- lanthanum oxyorthosilicate in C2/c, No. 15: r²SCAN shifted to the HSE06 gap refractive index at 589 nm in a direction 18° from the a axis 1.83, refractive index for 589 nm light polarised parallel to the b-axis 1.83, n at 589 nm along the indicatrix axis 13° from the crystallographic c axis 1.86 [experimental value: La2SiO5 (P21/c): refractive index = 1.855 (at 589 nm, middle principal value)]
- Pd2HfGa in Pmmn: DFT (r2SCAN) free-carrier plasma energy without interband screening 3.56 eV, lowest of the three principal unscreened plasma energies 3.42 eV, lowest-energy plasmon 13.56 eV, total solar absorptance of an opaque surface 48 %, daylight transmission at 10 nm thickness 22 %, width of the hyperbolic region 0.00 eV
- Pd3NiHf3As4 in Pm, No. 6: DFT (r2SCAN) bulk modulus K 139 GPa
- SnNiCoMg in F-43m, No. 216: DFT (r2SCAN) absorption cross section per particle volume (C_abs/V) for a small sphere immersed in water, 400 to 700 nm 17 μm²/μm³, absorption cross section per particle volume (C_abs/V) for a small sphere immersed in water, 700 to 1350 nm 9.6 μm²/μm³
- Al4GaMg in Cmmm, No. 65: DFT (r2SCAN) n(Ga 4s) per atom summed over filled states 1.3, normalized first moment of the occupied Ga 4s projected density of states about EF -5.83 eV, n(Ga 4p) per atom summed over filled states 2.4, normalized first moment of the occupied Ga 4p projected density of states about EF -3.63 eV, n(Al 3p) per atom summed over filled states 2.2, normalized first moment of the occupied Al 3p projected density of states about EF -4.29 eV
- NbTa5 in Cmmm, No. 65: DFT (r2SCAN) average net Bader charge per Ta atom -0.03 e, average net Bader charge per Nb atom 0.14 e
- Rb2As2Se3S in P1, No. 1: r²SCAN+rVV10 VB1–VB2 splitting 0.22 eV
- GaNi8P2 in P-1, No. 2: DFT (r2SCAN) first-neighbor distance r(Ni–P) 2.17 Å, first-neighbor distance r(Ni–Ga) 2.43 Å
- SnCa2As2 in P4/mbm, No. 127: r²SCAN+rVV10 real part of the dielectric function at 633 nm 3.1, imaginary part of the relative permittivity at 633 nm 17
- AgFeCr2O8 in P-3m1: r²SCAN+U hydrostatic pressure coefficient of the energy gap -64.7 meV/GPa, calculated change in band gap per unit volumetric strain 3.84 eV, calculated dE_g^dir/d ln V 4.45 eV, d(log moment)/d(log volume) 0.00, bulk modulus of elasticity 59.4 GPa
- Hg11K3 in Immm, No. 71: DFT (r2SCAN) formation energy per atom -0.23 eV/atom
- La2Ni16Zn in R3m: DFT (r2SCAN) calculated band gap 0.00 eV
- ScHfAu2 in P4/mmm: DFT (r2SCAN) imaginary part of the interband dielectric function at 3 eV 7.0, imaginary part of the interband dielectric function at 5 eV 8.3
- InCu2Tm2 in P4/mbm, No. 127: DFT (r2SCAN) atomic volume 20.0 Å³ per atom
- ZrTiNi4 in F-43m: DFT (r2SCAN) L* 84, CIELAB a* (+ red, − green) 4, CIE b* 7, CIELAB chroma C* 8
- CuTiB in Cmcm, No. 63: DFT (r2SCAN) EFG tensor eigenvalue Vzz for Ti -1.48 ×10²¹ V/m², Ti quadrupolar asymmetry parameter ηQ 1, abs(CQ) for Ti 8.83 MHz, highest Ti NQR frequency 1.69 MHz, EFG tensor eigenvalue Vzz for Cu -0.52 ×10²¹ V/m², Cu quadrupolar asymmetry parameter ηQ 0.88